First-principles data

formula, case, method, remark, result
gaseous Mo(CO)2(PMe3), name: dicarbonyl(trimethylphosphine)molybdenum, PBE0-D3(BJ)//ωB97X-D3(BJ), not checked against measurements, vertical ionization energy 6.84 eV; adiabatic ionization energy (AIE) 6.52 eV; E(neutral) − E(anion) with both at the neutral equilibrium geometry 0.78 eV; adiabatic electron affinity EA_ad 0.84 eV; vertical photodetachment energy of the anion 0.87 eV
gaseous TeOF, name: fluorooxotellurium, ωB97M-V//ωB97X-D3(BJ), not checked against measurements, vertical ionization energy 9.55 eV; adiabatic ionization energy (AIE) 9.46 eV; E(neutral) − E(anion) with both at the neutral equilibrium geometry 1.78 eV; vertical photodetachment energy of the anion 2.09 eV
gaseous AlEtCl2, name: dichloro(ethyl)aluminium, CCSD(T)//ωB97X-D3(BJ), -, vertical ionization energy 10.63 eV; adiabatic ionization energy (AIE) 9.59 eV
gaseous Nb(NtBu)Br2, name: dibromo(tert-butylimido)niobium, ωB97M-V//ωB97X-D3(BJ), not checked against measurements, vertical ionization energy 7.96 eV; adiabatic ionization energy (AIE) 7.59 eV; adiabatic electron affinity EA_ad 1.86 eV; vertical photodetachment energy of the anion 2.07 eV
gaseous Bi(OH), name: hydroxobismuth, PBE0-D3(BJ)//ωB97X-D3(BJ), not checked against measurements, vertical ionization energy 7.90 eV; adiabatic ionization energy (AIE) 7.85 eV; E(neutral) − E(anion) with both at the neutral equilibrium geometry 1.00 eV; adiabatic electron affinity EA_ad 1.13 eV; vertical photodetachment energy of the anion 1.16 eV
gaseous PtI4, name: platinum tetraiodide, CCSD(T)//ωB97X-D3(BJ), "not checked against measurements; includes a large, rough spin-orbit shift", vertical ionization energy 8.50 eV
gaseous Ru(dmpd), "name: (2,4-dimethylpentadienyl)ruthenium", ωB97M-V//ωB97X-D3(BJ), not checked against measurements, vertical ionization energy 5.71 eV; adiabatic ionization energy (AIE) 5.59 eV; E(neutral) − E(anion) with both at the neutral equilibrium geometry 0.29 eV; adiabatic electron affinity EA_ad 0.48 eV; vertical photodetachment energy of the anion 0.51 eV
gaseous B(SiH3)3, name: tris(silyl)borane, ωB97M-V//ωB97X-D3(BJ), not checked against measurements, vertical ionization energy 9.91 eV; adiabatic ionization potential with rearrangement of the cation 8.63 eV; E(neutral) − E(anion) with both at the neutral equilibrium geometry 1.53 eV; adiabatic electron affinity EA_ad 1.94 eV; vertical photodetachment energy of the anion 2.27 eV
gaseous AlH2(SH), name: dihydrido(sulfanyl)aluminium, r²SCAN-D4//ωB97X-D3(BJ), not checked against measurements, vertical ionization energy 10.20 eV; adiabatic ionization energy (AIE) 9.62 eV; adiabatic electron affinity EA_ad 0.60 eV; vertical photodetachment energy of the anion 1.38 eV
gaseous MgCp(NHMe), name: (cyclopentadienyl)(methylamido)magnesium, ωB97M-V//ωB97X-D3(BJ), not checked against measurements, vertical ionization energy 7.59 eV; adiabatic ionization energy (AIE) 7.32 eV
gaseous ZrH2, name: zirconium dihydride, B2GP-PLYP-D3(BJ)//ωB97X-D3(BJ), not checked against measurements, vertical ionization energy 7.02 eV; adiabatic ionization energy (AIE) 6.96 eV
gaseous Mg(allyl)2, name: bis(allyl)magnesium, CCSD(T)//ωB97X-D3(BJ), not checked against measurements, vertical ionization energy 7.71 eV; adiabatic ionization energy (AIE) 7.25 eV; adiabatic electron affinity (AEA) for forming the rearranged anion 0.36 eV; VDE of the rearranged anion 1.10 eV
gaseous Si(tBu)F2, name: (tert-butyl)difluorosilicon, B2GP-PLYP-D3(BJ)//ωB97X-D3(BJ), not checked against measurements, vertical ionization energy 8.34 eV; adiabatic ionization energy (AIE) 7.27 eV; E(neutral) − E(anion) with both at the neutral equilibrium geometry 0.96 eV; vertical photodetachment energy of the anion 2.19 eV
gaseous In(tBu)2, name: bis(tert-butyl)indium, ωB97M-V//ωB97X-D3(BJ), not checked against measurements, vertical ionization energy 6.29 eV; adiabatic ionization energy (AIE) 5.53 eV; E(neutral) − E(anion) with both at the neutral equilibrium geometry 1.01 eV; adiabatic electron affinity EA_ad 1.42 eV; vertical photodetachment energy of the anion 1.66 eV
gaseous WOCl3, name: trichlorooxotungsten, r²SCAN-D4//ωB97X-D3(BJ), not checked against measurements, vertical ionization energy 8.21 eV; adiabatic ionization energy (AIE) 7.82 eV; E(neutral) − E(anion) with both at the neutral equilibrium geometry 1.82 eV; adiabatic electron affinity EA_ad 2.22 eV; vertical photodetachment energy of the anion 2.69 eV
gaseous ZrMeCl, name: chloro(methyl)zirconium, r²SCAN-D4//ωB97X-D3(BJ), "not checked against measurements; a ground state's spin is unsure; not a one-electron transition, so may not be a spectrum's first strong band", vertical ionization energy 6.93 eV